We ran HISS on a Si vacancy near the interface of Si4O5N2 on Si(001) (1.0 Å into the Si from interface 1, at a site bonded to 1 O + 3 Si, Fermi level at the VBM of Si, against Si) (remark: one site in one model; a nearby site is lower; a lower state of another sort isn't counted; not converged with the cell's size; not checked against measurements) and found that its formation energy of the defect with charge q = -2 is 6.98 eV.
We ran optB88-vdW//rev-vdW-DF2 on the reaction Rh(acac)(cod)* + H* → Rh(cod)* + Hacac* on Rh(111) precovered with 5.1 H per nm² (1.57 nm² cell, Hacac: acetylacetone (enol), acac: acetylacetonate, cod: 1,5-cyclooctadiene) (remark: the same calculation in rev-vdW-DF2 missed its lab check on clean surfaces' barriers; a lower path, on which other bonds change too, may exist) and found that its ETS − EIS, with the reactants adsorbed separately as the initial state is 1.26 eV.
We ran PBEsol on r²SCAN+rVV10 geometries on a freestanding (111)-oriented cubic fluorite CeO2 (Fm-3m) film 6 cation layers thick (unpassivated slab, 1×2 in-plane supercell, 1 Hf in place of Ce per 102 Å², dopants mid-slab) (remark: not checked against measurements) and found that its solution energy (taking up monoclinic HfO2 and giving off fluorite CeO2) is 0.746 eV per Hf and its absolute change on doping in the vacuum-level difference between the two faces is 0.00 eV.
We ran ωB97M-V//ωB97X-D3(BJ) on gaseous Se(tBu)2 (name: bis(tert-butyl)selenium) (remark: not checked against measurements; the ion is at best metastable) and found that its adiabatic electron affinity for forming the anion as weakly bound fragments is -0.21 eV.
When an O atom (in C3H6O; bonded to C, and to Si of the surface) of reacted acetone (turned into C4H9O (with CH3 from the slab, on Si)) on amorphous SiO2 (OSiMe3: 2.1 nm⁻², OH: 2.1 nm⁻²) (θ = 0.69 nm⁻²) is calculated with r²SCAN ΔSCF on r²SCAN+rVV10 geometries (remark: its lab check passed, but had no case like this; one small patch, and a learned potential made the glass; the surface is metastable, as it has a lower form; other products may be lower), the O 1s core-level binding energy (CLBE, from the surface's pre-adsorption vacuum level, aligned to one measured peak) is 536.46 eV, the binding energy offset of the oxygen 1s photoemission peak from the substrate's own peak is -1.13 eV, the initial-state component of the O 1s binding energy shift with respect to the substrate line is -1.03 eV and the O 1s final-state shift vs. the substrate line is -0.10 eV.
We ran r²SCAN+rVV10 on the reaction H2O(g) → OH* + H* (dissociative adsorption; OH goes to the Ga atom and H to the As atom) at two bonded surface atoms (bare Ga and bare As) on bare GaAs(111)A(2×2) slab (cell cross-section 1.66 nm² parallel to the surface) and found that its O–Ga distance for the bond formed in the reaction, in the product is 1.82 Å and its H–As distance for the bond formed in the reaction, in the product is 1.51 Å.
When the second transition state in the aqueous cleavage of the Si-C bond of Si(OH)3-CH3 (a cluster model of a low-k organosilicate) by acid hydrolysis with H3O⁺ (4 further explicit waters, etchant at 1 mol/L, dissociative path; at this point: H transfer) is calculated with B3LYP-D4/C-PCM, the Si(central)–C(leaving) bond length is 3.092 Å and the imaginary frequency magnitude is 303 cm⁻¹.
We ran LDA on r²SCAN+rVV10 geometries on an unsupported 6-cation-layer (001) slab cleaved from ferroelectric o-ZrO2 (Pca21) (polar along c, 1×2 in-plane supercell, 2 ion pairs adsorbed (OH⁻ on the positive side, H⁺ on the negative side), 2 substitutional neodymium on zirconium sites and 1 oxygen vacancy per 53 Å² supercell, dopants in the cation plane nearest the positive polar surface) (remark: the same calculation in r2SCAN+rVV10 missed its lab check; includes a lasting rearrangement of the host; includes a rearrangement of a face with the dopants in the middle) and found that its Nd dopant segregation energy from the center of the film (negative favors segregation) is -0.444 eV per Nd.